First-principles data

Compound & Symmetry & System & Functional & Remark & Result \\
\hline
rhombohedral GaAl₃PAs₃ & R3m & - & PET-OMAD-S (machine-learned potential) & - & V/N 22.2 Å³ per atom \\
orthorhombic InGaAsN & I2₁2₁2₁ & - & revPBE & doubtful & density of states within about 0.4 eV of the Fermi energy 0.014 states/eV per atom \\
tetragonal RbTl₂Bi & I4/mmm & neutral Rb vacancy, (001) biaxial strain ε = -0.8%, 32-atom cell, relative to the pure elements & PBE & - & defect formation enthalpy ΔH_f 0.56 eV \\
A15 V3Sn & Pm-3n & - & WC & doubtful & density of states within about 0.4 eV of the Fermi energy 1.247 states/eV per atom \\